Relaxed structures from a DFT study of interstitial Ni at the 30° Shockley partial in Ge (Fd-3m)

They can include metastable forms and reference structures, such as a clean host or a free molecule. Learned potentials proposed many of the starting structures, and made any amorphous part.

The defect in the perfect supercell (Ge576Ni), relaxed in r2SCAN:
577
Lattice="20.8635 -19.6703 0 20.8635 19.6703 0 0 0 16.0607" pbc="T T T"
Ge 20.863 -17.213 0.004
Ge 23.18 -16.393 0.004
Ge 16.223 -13.939 0.004
Ge 23.176 -13.936 0.004
Ge 18.54 -13.118 0.004
Ge 25.493 -13.116 0.003
Ge 11.588 -10.658 0.004
Ge 18.538 -10.658 0.004
Ge 25.489 -10.659 0.004
Ge 13.905 -9.838 0.003
Ge 20.854 -9.838 0.004
Ge 27.805 -9.839 0.004
Ge 13.905 -7.377 0.003
Ge 20.846 -7.379 0.006
Ge 27.792 -7.382 0.014
Ge 9.272 -6.558 0.003
Ge 16.22 -6.558 0.003
Ge 23.161 -6.56 0.009
Ge 30.101 -6.567 0.016
Ge 9.273 -4.098 0.003
Ge 16.223 -4.097 0.002
Ge 23.171 -4.101 0.005
Ge 37.12 -4.116 0.012
Ge 4.638 -3.279 0.003
Ge 11.589 -3.277 0.003
Ge 18.54 -3.278 0.002
Ge 25.489 -3.284 0.005
Ge 32.462 -3.323 0.005
Ge 4.638 -0.82 0.004
Ge 11.589 -0.816 0.003
Ge 18.542 -0.818 0.001
Ge 25.495 -0.824 0.004
Ge 32.462 -0.847 0.002
Ge 39.415 -0.822 0.006
Ge 0.003 0 0.005
Ge 6.955 0.001 0.003
Ge 13.906 0.004 0.002
Ge 20.86 0 0.003
Ge 27.813 -0.003 0.006
Ge 34.773 -0.015 0.007
Ge 6.954 2.461 0.003
Ge 13.907 2.465 0.002
Ge 20.861 2.459 0.002
Ge 27.813 2.456 0.005
Ge 34.771 2.45 0.005
Ge 9.272 3.284 0.003
Ge 16.225 3.283 0.003
Ge 23.179 3.278 0.003
Ge 30.13 3.276 0.01
Ge 37.088 3.27 0.004
Ge 9.273 5.747 0.002
Ge 16.226 5.745 0.004
Ge 23.179 5.736 0.003
Ge 30.133 5.736 0.006
Ge 11.592 6.569 0.004
Ge 18.544 6.564 0.003
Ge 25.497 6.555 0.004
Ge 32.451 6.551 0.005
Ge 11.606 9.035 -0.002
Ge 18.54 9.024 0.001
Ge 25.498 9.014 0.003
Ge 20.861 9.837 0.004
Ge 27.816 9.833 0.003
Ge 13.904 9.914 0.001
Ge 20.871 12.296 0.005
Ge 27.82 12.292 0.002
Ge 16.213 13.092 0.038
Ge 23.187 13.113 0.004
Ge 23.184 15.572 0.003
Ge 18.56 16.391 0.012
Ge 19.702 -16.395 2.011
Ge 19.7 -13.936 2.012
Ge 26.657 -13.932 2.01
Ge 15.064 -13.119 2.011
Ge 22.017 -13.116 2.011
Ge 15.063 -10.658 2.011
Ge 22.014 -10.657 2.012
Ge 28.977 -10.65 2.009
Ge 17.379 -9.838 2.011
Ge 24.331 -9.837 2.011
Ge 31.294 -9.824 2.002
Ge 10.431 -7.378 2.01
Ge 17.375 -7.378 2.011
Ge 24.321 -7.379 2.016
Ge 31.31 -7.362 2.008
Ge 12.746 -6.558 2.01
Ge 19.69 -6.558 2.013
Ge 26.636 -6.561 2.016
Ge 33.649 -6.583 2.004
Ge 5.798 -4.099 2.01
Ge 12.747 -4.097 2.01
Ge 19.696 -4.098 2.011
Ge 26.653 -4.103 2.01
Ge 33.61 -4.119 2.028
Ge 8.114 -3.278 2.01
Ge 15.063 -3.277 2.009
Ge 22.013 -3.279 2.012
Ge 28.974 -3.286 2.006
Ge 35.929 -3.292 2.003
Ge 1.163 -0.821 2.012
Ge 8.114 -0.819 2.011
Ge 15.065 -0.817 2.009
Ge 22.017 -0.821 2.01
Ge 28.974 -0.827 2.011
Ge 35.934 -0.831 2.015
Ge 3.479 0 2.012
Ge 10.431 0.003 2.01
Ge 17.383 0.001 2.009
Ge 24.336 -0.002 2.01
Ge 31.296 -0.019 2.009
Ge 38.249 -0.006 2.012
Ge 31.295 2.447 2.01
Ge 3.477 2.458 2.011
Ge 10.431 2.464 2.01
Ge 17.385 2.46 2.008
Ge 24.336 2.456 2.011
Ge 38.248 2.453 2.013
Ge 5.794 3.28 2.011
Ge 12.749 3.283 2.01
Ge 19.702 3.281 2.01
Ge 26.654 3.276 2.012
Ge 33.611 3.269 2.012
Ge 12.751 5.745 2.01
Ge 19.703 5.739 2.009
Ge 26.655 5.735 2.011
Ge 33.61 5.731 2.011
Ge 8.111 6.561 2.01
Ge 15.065 6.571 2.006
Ge 22.021 6.557 2.011
Ge 28.972 6.555 2.013
Ge 15.062 9.038 1.996
Ge 22.023 9.016 2.009
Ge 28.975 9.014 2.011
Ge 17.386 9.841 2.014
Ge 24.341 9.835 2.011
Ge 31.292 9.832 2.011
Ge 17.412 12.3 2.018
Ge 24.348 12.293 2.01
Ge 19.725 13.113 2.021
Ge 26.663 13.112 2.011
Ge 19.719 15.57 2.016
Ge 22.032 16.392 2.015
Ge 20.862 -17.214 4.019
Ge 23.18 -16.393 4.018
Ge 16.223 -13.937 4.019
Ge 23.178 -13.934 4.018
Ge 18.54 -13.116 4.019
Ge 25.496 -13.113 4.018
Ge 11.588 -10.658 4.018
Ge 18.538 -10.657 4.019
Ge 25.495 -10.655 4.017
Ge 13.904 -9.838 4.018
Ge 20.855 -9.836 4.018
Ge 27.814 -9.835 4.016
Ge 13.902 -7.377 4.018
Ge 20.848 -7.378 4.02
Ge 27.813 -7.376 4.016
Ge 9.274 -6.559 4.018
Ge 16.216 -6.557 4.018
Ge 23.164 -6.558 4.02
Ge 30.136 -6.561 4.011
Ge 9.273 -4.099 4.018
Ge 16.22 -4.097 4.017
Ge 23.173 -4.1 4.018
Ge 30.134 -4.102 4.016
Ge 37.092 -4.102 4.014
Ge 4.643 -3.278 4.02
Ge 11.589 -3.278 4.018
Ge 18.537 -3.277 4.018
Ge 25.492 -3.281 4.016
Ge 32.453 -3.283 4.021
Ge 4.639 -0.82 4.019
Ge 11.589 -0.817 4.018
Ge 18.541 -0.818 4.017
Ge 25.495 -0.823 4.018
Ge 32.452 -0.825 4.023
Ge 39.41 -0.824 4.019
Ge 0 -0.002 4.019
Ge 6.955 0.001 4.019
Ge 13.907 0.001 4.016
Ge 20.859 0.001 4.018
Ge 27.813 -0.005 4.017
Ge 34.771 -0.007 4.019
Ge 6.955 2.46 4.018
Ge 13.908 2.461 4.016
Ge 20.86 2.459 4.017
Ge 27.814 2.454 4.018
Ge 34.771 2.452 4.02
Ge 9.271 3.282 4.018
Ge 16.225 3.28 4.013
Ge 23.179 3.278 4.019
Ge 30.132 3.272 4.016
Ge 37.088 3.274 4.019
Ge 9.272 5.741 4.017
Ge 16.228 5.74 4.011
Ge 23.18 5.736 4.018
Ge 30.134 5.733 4.017
Ge 11.589 6.563 4.016
Ge 18.546 6.558 4.018
Ge 25.497 6.556 4.019
Ge 32.45 6.552 4.019
Ge 11.59 9.023 4.01
Ge 18.549 9.016 4.016
Ge 25.499 9.014 4.018
Ge 13.912 9.837 4.016
Ge 20.867 9.835 4.019
Ge 27.817 9.833 4.019
Ge 13.913 12.295 4.018
Ge 20.886 12.294 4.02
Ge 27.822 12.292 4.018
Ge 16.235 13.108 4.017
Ge 23.198 13.113 4.022
Ge 23.192 15.571 4.02
Ge 18.547 16.387 4.018
Ge 19.702 -16.394 6.026
Ge 19.7 -13.936 6.026
Ge 26.657 -13.932 6.025
Ge 15.064 -13.116 6.026
Ge 22.018 -13.115 6.025
Ge 15.063 -10.657 6.026
Ge 22.015 -10.657 6.025
Ge 28.975 -10.651 6.024
Ge 17.379 -9.836 6.025
Ge 24.333 -9.836 6.024
Ge 10.43 -7.378 6.027
Ge 17.373 -7.377 6.025
Ge 24.328 -7.378 6.023
Ge 31.294 -7.374 6.021
Ge 12.746 -6.558 6.026
Ge 19.687 -6.556 6.023
Ge 26.647 -6.559 6.021
Ge 33.615 -6.559 6.006
Ge 5.8 -4.099 6.027
Ge 12.747 -4.097 6.026
Ge 19.695 -4.097 6.024
Ge 26.652 -4.1 6.024
Ge 33.613 -4.102 6.022
Ge 8.116 -3.279 6.027
Ge 15.063 -3.277 6.026
Ge 22.012 -3.278 6.023
Ge 28.971 -3.284 6.022
Ge 35.934 -3.285 6.023
Ge 1.161 -0.821 6.026
Ge 8.114 -0.82 6.026
Ge 15.065 -0.816 6.026
Ge 22.017 -0.82 6.025
Ge 28.973 -0.824 6.025
Ge 35.931 -0.826 6.027
Ge 3.478 0 6.026
Ge 10.431 0.001 6.025
Ge 17.382 0.003 6.025
Ge 24.336 -0.001 6.026
Ge 31.288 0.003 6.025
Ge 38.249 -0.004 6.027
Ge 3.477 2.458 6.026
Ge 10.431 2.46 6.025
Ge 17.384 2.463 6.024
Ge 24.337 2.457 6.026
Ge 31.291 2.46 6.026
Ge 38.248 2.455 6.026
Ge 5.794 3.279 6.025
Ge 12.748 3.279 6.023
Ge 19.702 3.279 6.026
Ge 26.655 3.278 6.025
Ge 33.61 3.275 6.026
Ge 12.749 5.737 6.022
Ge 19.704 5.737 6.026
Ge 26.656 5.736 6.026
Ge 33.61 5.734 6.026
Ge 15.07 6.549 6.021
Ge 8.111 6.559 6.025
Ge 22.022 6.556 6.027
Ge 28.975 6.551 6.026
Ge 15.075 9.004 6.015
Ge 22.025 9.014 6.026
Ge 28.977 9.011 6.027
Ge 10.431 9.836 6.021
Ge 17.389 9.835 6.024
Ge 24.343 9.834 6.027
Ge 31.293 9.831 6.026
Ge 17.406 12.296 6.017
Ge 24.355 12.292 6.027
Ge 19.722 13.112 6.022
Ge 26.668 13.112 6.027
Ge 19.712 15.571 6.024
Ge 22.028 16.391 6.025
Ge 20.862 -17.214 8.033
Ge 23.18 -16.393 8.033
Ge 16.224 -13.936 8.033
Ge 23.178 -13.935 8.033
Ge 18.54 -13.115 8.033
Ge 25.495 -13.115 8.032
Ge 11.588 -10.657 8.035
Ge 18.538 -10.657 8.032
Ge 25.492 -10.656 8.031
Ge 13.905 -9.837 8.034
Ge 20.854 -9.836 8.031
Ge 27.81 -9.836 8.031
Ge 13.904 -7.377 8.034
Ge 20.844 -7.378 8.027
Ge 27.802 -7.377 8.03
Ge 9.274 -6.559 8.035
Ge 16.219 -6.556 8.034
Ge 23.157 -6.558 8.024
Ge 30.121 -6.559 8.02
Ge 9.273 -4.098 8.034
Ge 16.222 -4.096 8.033
Ge 23.168 -4.099 8.029
Ge 30.131 -4.097 8.031
Ge 37.099 -4.101 8.028
Ge 4.639 -3.279 8.033
Ge 11.589 -3.278 8.034
Ge 18.539 -3.276 8.033
Ge 25.485 -3.281 8.027
Ge 32.449 -3.269 8.014
Ge 4.638 -0.821 8.033
Ge 11.59 -0.817 8.033
Ge 18.541 -0.816 8.033
Ge 25.495 -0.822 8.033
Ge 32.45 -0.814 8.031
Ge 39.41 -0.823 8.034
Ge 0 -0.002 8.034
Ge 6.954 0 8.033
Ge 13.906 0.003 8.034
Ge 20.86 0.001 8.034
Ge 27.813 0.002 8.03
Ge 34.771 -0.003 8.034
Ge 6.953 2.459 8.033
Ge 13.907 2.463 8.033
Ge 20.861 2.459 8.034
Ge 27.813 2.459 8.032
Ge 34.771 2.455 8.033
Ge 9.27 3.28 8.032
Ge 16.225 3.281 8.034
Ge 23.179 3.278 8.034
Ge 30.133 3.273 8.036
Ge 37.089 3.276 8.034
Ge 9.27 5.739 8.032
Ge 16.227 5.74 8.033
Ge 23.18 5.736 8.034
Ge 30.134 5.734 8.037
Ge 11.59 6.556 8.029
Ge 18.545 6.558 8.033
Ge 25.498 6.555 8.035
Ge 32.452 6.552 8.034
Ge 11.591 9.013 8.026
Ge 18.547 9.016 8.032
Ge 25.5 9.014 8.035
Ge 13.916 9.816 8.021
Ge 20.866 9.836 8.033
Ge 27.818 9.831 8.035
Ge 13.947 12.267 7.961
Ge 20.881 12.294 8.028
Ge 27.822 12.291 8.036
Ge 16.252 13.11 8.023
Ge 23.195 13.113 8.031
Ge 23.186 15.571 8.033
Ge 18.552 16.388 8.031
Ge 19.703 -16.393 10.041
Ge 19.7 -13.935 10.04
Ge 26.652 -13.937 10.04
Ge 15.065 -13.117 10.041
Ge 22.016 -13.116 10.04
Ge 15.064 -10.657 10.041
Ge 22.013 -10.658 10.039
Ge 28.965 -10.66 10.04
Ge 17.38 -9.836 10.041
Ge 24.328 -9.839 10.038
Ge 10.431 -7.378 10.043
Ge 17.378 -7.376 10.04
Ge 24.307 -7.38 10.029
Ge 31.276 -7.388 10.026
Ge 12.747 -6.558 10.042
Ge 19.694 -6.557 10.04
Ge 26.614 -6.561 10.022
Ge 33.686 -6.608 9.984
Ge 5.797 -4.099 10.041
Ge 12.748 -4.097 10.042
Ge 19.697 -4.097 10.04
Ge 26.639 -4.103 10.034
Ge 33.616 -4.09 10.008
Ge 8.114 -3.278 10.041
Ge 15.064 -3.276 10.041
Ge 22.015 -3.279 10.04
Ge 28.951 -3.272 10.027
Ge 35.937 -3.278 10.032
Ge 1.16 -0.821 10.041
Ge 8.114 -0.819 10.041
Ge 15.066 -0.816 10.041
Ge 22.018 -0.82 10.041
Ge 28.971 -0.816 10.038
Ge 35.935 -0.819 10.04
Ge 3.477 -0.002 10.041
Ge 10.43 0.002 10.041
Ge 17.383 0.004 10.042
Ge 24.337 -0.002 10.042
Ge 31.293 -0.011 10.045
Ge 38.251 0 10.042
Ge 3.475 2.456 10.041
Ge 10.43 2.463 10.04
Ge 17.384 2.464 10.042
Ge 24.337 2.456 10.042
Ge 31.295 2.453 10.046
Ge 38.25 2.458 10.041
Ge 5.792 3.276 10.04
Ge 12.747 3.284 10.041
Ge 19.702 3.282 10.042
Ge 26.655 3.276 10.042
Ge 33.613 3.271 10.042
Ge 12.748 5.745 10.041
Ge 19.703 5.74 10.043
Ge 26.656 5.735 10.042
Ge 33.611 5.733 10.043
Ge 8.105 6.554 10.04
Ge 15.066 6.564 10.042
Ge 22.021 6.558 10.042
Ge 28.974 6.552 10.044
Ge 15.068 9.027 10.044
Ge 22.022 9.017 10.042
Ge 28.976 9.012 10.043
Ge 10.42 9.826 10.028
Ge 17.389 9.837 10.04
Ge 24.341 9.835 10.042
Ge 31.293 9.832 10.042
Ge 17.412 12.294 10.031
Ge 24.344 12.294 10.042
Ge 19.724 13.113 10.033
Ge 26.661 13.112 10.042
Ge 19.711 15.571 10.041
Ge 22.026 16.391 10.04
Ge 20.86 -17.216 12.049
Ge 23.177 -16.398 12.049
Ge 16.226 -13.933 12.049
Ge 23.171 -13.941 12.048
Ge 18.543 -13.114 12.049
Ge 25.487 -13.125 12.048
Ge 11.589 -10.658 12.05
Ge 18.54 -10.655 12.048
Ge 25.479 -10.67 12.046
Ge 27.791 -9.858 12.048
Ge 13.905 -9.838 12.049
Ge 20.856 -9.836 12.048
Ge 13.905 -7.377 12.049
Ge 20.852 -7.377 12.048
Ge 27.715 -7.406 12.037
Ge 9.272 -6.558 12.049
Ge 16.221 -6.557 12.049
Ge 23.167 -6.559 12.048
Ge 9.272 -4.098 12.049
Ge 16.223 -4.097 12.048
Ge 23.173 -4.1 12.047
Ge 30.096 -4.098 12.035
Ge 37.096 -4.099 12.043
Ge 4.638 -3.279 12.049
Ge 11.589 -3.277 12.049
Ge 18.54 -3.277 12.049
Ge 25.491 -3.283 12.049
Ge 4.637 -0.82 12.048
Ge 11.589 -0.816 12.048
Ge 18.542 -0.818 12.048
Ge 25.496 -0.824 12.049
Ge 39.411 -0.823 12.049
Ge 0 -0.003 12.049
Ge 6.954 0.001 12.048
Ge 13.906 0.004 12.049
Ge 20.86 0.001 12.049
Ge 27.814 -0.004 12.05
Ge 6.953 2.46 12.048
Ge 13.907 2.466 12.048
Ge 20.861 2.46 12.049
Ge 27.813 2.455 12.05
Ge 9.271 3.282 12.048
Ge 16.224 3.287 12.05
Ge 23.179 3.278 12.049
Ge 9.27 5.744 12.049
Ge 23.179 5.737 12.05
Ge 11.588 6.569 12.049
Ge 18.543 6.564 12.05
Ge 25.497 6.556 12.05
Ge 11.586 9.034 12.047
Ge 25.498 9.015 12.05
Ge 20.862 9.838 12.049
Ge 27.816 9.833 12.05
Ge 27.819 12.293 12.049
Ge 16.265 13.113 12.034
Ge 23.184 13.113 12.05
Ge 23.184 15.572 12.049
Ge 18.548 16.39 12.047
Ge 30.03 -6.616 12.086
Ge 32.474 -3.284 12.092
Ge 32.464 -0.792 12.07
Ge 34.784 0 12.055
Ge 34.778 2.461 12.051
Ge 30.133 3.27 12.053
Ge 37.094 3.278 12.05
Ge 16.224 5.749 12.051
Ge 30.134 5.732 12.051
Ge 32.452 6.551 12.05
Ge 18.542 9.023 12.053
Ge 13.906 9.845 12.058
Ge 20.866 12.297 12.052
Ge 13.964 12.315 12.158
Ge 32.612 -5.916 12.337
Ge 19.702 -16.397 14.058
Ge 19.699 -13.937 14.057
Ge 26.652 -13.937 14.056
Ge 15.065 -13.118 14.057
Ge 22.016 -13.117 14.057
Ge 15.064 -10.657 14.057
Ge 22.013 -10.658 14.056
Ge 28.965 -10.655 14.057
Ge 17.381 -9.838 14.056
Ge 24.329 -9.839 14.057
Ge 31.283 -9.84 14.059
Ge 10.431 -7.378 14.056
Ge 17.378 -7.377 14.056
Ge 24.313 -7.379 14.062
Ge 31.367 -7.375 14.149
Ni 33.64 -6.701 14.095
Ge 12.747 -6.558 14.056
Ge 19.694 -6.558 14.056
Ge 26.625 -6.565 14.068
Ge 5.797 -4.098 14.056
Ge 12.748 -4.097 14.056
Ge 19.698 -4.099 14.056
Ge 26.645 -4.105 14.059
Ge 8.114 -3.278 14.056
Ge 15.064 -3.277 14.056
Ge 22.016 -3.28 14.056
Ge 28.96 -3.281 14.056
Ge 35.947 -3.307 14.067
Ge 1.16 -0.822 14.057
Ge 8.114 -0.818 14.056
Ge 15.065 -0.816 14.055
Ge 22.019 -0.821 14.056
Ge 28.971 -0.823 14.059
Ge 35.932 -0.835 14.063
Ge 3.477 -0.002 14.057
Ge 10.43 0.003 14.056
Ge 17.383 0.004 14.056
Ge 24.337 -0.003 14.056
Ge 31.29 -0.003 14.072
Ge 38.25 -0.011 14.059
Ge 3.474 2.456 14.056
Ge 10.431 2.464 14.056
Ge 17.384 2.464 14.056
Ge 24.337 2.456 14.056
Ge 31.291 2.459 14.065
Ge 38.248 2.452 14.058
Ge 5.792 3.275 14.056
Ge 12.747 3.286 14.055
Ge 19.702 3.282 14.056
Ge 26.655 3.276 14.058
Ge 33.611 3.27 14.059
Ge 12.748 5.75 14.056
Ge 19.701 5.741 14.057
Ge 26.656 5.735 14.057
Ge 33.611 5.733 14.058
Ge 8.105 6.555 14.056
Ge 15.065 6.571 14.062
Ge 22.02 6.559 14.057
Ge 28.974 6.552 14.058
Ge 15.056 9.037 14.072
Ge 22.021 9.018 14.057
Ge 28.976 9.012 14.057
Ge 17.379 9.85 14.056
Ge 24.339 9.835 14.057
Ge 31.293 9.832 14.057
Ge 17.383 12.312 14.075
Ge 24.344 12.294 14.057
Ge 19.705 13.111 14.062
Ge 26.66 13.113 14.056
Ge 19.707 15.571 14.058
Ge 22.023 16.39 14.056
Ge 33.71 -4.305 14.187
Ge 13.866 12.414 15.98
Ge 30.131 -4.108 16.058
